DFT results

DFT-PBE gives a 2D form of CaCl2 a mean 2D Young's modulus of 23.73 N/m. PET-MAD-S 1.6 (machine-learned potential) predicts that a 2D form of MgCl2 has a mean 2D Young's modulus of 39.98 N/m. DFT-PBE predicts that a 2D form of ordered W0.5Mo0.5Te2 has a mean 2D Young's modulus of 82.96 N/m. SevenNet-0 (machine-learned potential) predicts that a 2D form of AsNbSe4 (remark: doubtful) has a mean 2D Young's modulus of 19.54 N/m. MACE-MPA-0 (machine-learned potential) predicts that a sheet of ScSnSbSe4 has a mean 2D Young's modulus of 60.62 N/m. DFT-PBE predicts that a 2D form of BP has a mean 2D Young's modulus of 136.8 N/m. MACE-MPA-0 (machine-learned potential) predicts that a 2D form of CrGaS2Cl2 has a mean 2D Young's modulus of 65.84 N/m. PET-OMat-S (machine-learned potential) gives a sheet of NbS2 a mean 2D Young's modulus of 72.96 N/m.